* a-C:H (36% H) containing one added Ni atom, q = +2, average of the lowest-energy sites of the cells: r2SCAN (remark: the glass is a bond-switching model; charge or spin leaves the guest in some cells; an electronic state is unsure) Q_B(Ni) 0.68 e, total magnetic moment 0.0 Bohr magnetons